Simulation summary

Mg₃PSb (space group P3m1, No. 156) (at 4 GPa) was studied in PBEsol, where its atomic volume equals 21 Å³/atom.